DFT results

formula	space group	case	theory	remark	result	experimental value
UAs₂	P4/nmm	-	r2SCANh	in its own antiferromagnetic order	net moment 0.0 μB per atom	-
cubic PbF₂	-	single point on the r2SCAN geometry	r2SCAN with independent particles and G0W0's gap, at 589 nm	-	refractive index 1.75; birefringence 0.000	refractive index = 1.767 (CaF2 type, at 589 nm)